Calculated properties

Crystal  Case  Theory  Remark  Result
amorphous GeS2  reaction Ge-S + NH3 → Ge-NH2 + H-S of one molecule with one Ge-S bond, at one 2.22 Å bond picked as typical, with the attacked Ge bonded to 4 S, and the leaving S to 2 Ge at an angle of 100° to the bond  PBE0-D3(BJ) on r2SCAN+rVV10 geometries  barely checked against measurements; a learned potential made the glass; other bonds change too; probably about 0.2 eV too low, to judge by coupled cluster on molecules; the highest of 2 saddles  TS energy (relative to the isolated molecule and bare glass) 1.09 eV
monoclinic ZrO2  F–La defect pair (F_{O}–La_{Zr}), charge +1, spin 1/2, on the O site with 3 Zr at a mean 2.09 Å, about C1 symmetry, nucleus: O with 2 Zr at 2.06 to 2.12 Å, 1 O at 2.10 Å and 1 La at 2.36 Å, with the most spin  HSE  a lower, rearranged state exists  Fermi contact hyperfine coupling a_iso of ¹⁷O -58.3 MHz; anisotropic part b of the ¹⁷O hyperfine interaction (A∥ = a_iso + 2b) -79.9 MHz; ¹⁷O NQCC -8.10 MHz; quadrupolar asymmetry parameter ηQ 0.28; spin density integrated over the atom's Voronoi cell 0.485 electrons; integrated s spin density inside the atomic PAW sphere 0.010 electrons
Y-V co-doped m-HfO2 (P21/c), 3.12 cat% Y and 3.12 cat% V  stress-free, one quasi-random Hf30YVO64 cell  r2SCAN+rVV10  -  direction-averaged clamped-strain static permittivity 19.0; smallest principal static relative permittivity, strain-clamped 14.9; intermediate principal value of the clamped static dielectric tensor 20.3; largest principal low-frequency dielectric constant, clamped (fixed strain) 22.0
Si(100)(2×1) with 0.5 ML OH and 0.5 ML H paired on each dimer, with OH confined to one side of the row  surface Si atom (bonded to O and 2 Si, and to O of the adsorbate; 1.4 Å below the adsorbate-free surface's top heavy atom) beside reacted Co(CO)3(NO) (turned into C3HCoNO4 (with H from the slab, on Si)), coverage 0.85 per nm²  HSE06 ΔSCF on r2SCAN+rVV10 geometries  its lab check passed, but had no case like this; the surface is metastable, as it has a lower form; other products may be lower  Si 2p3/2 binding energy (referenced to the vacuum level of the adsorbate-free surface, calibrated to one measured line) 105.30 eV; Si 2p3/2 CLS relative to the substrate component 1.61 eV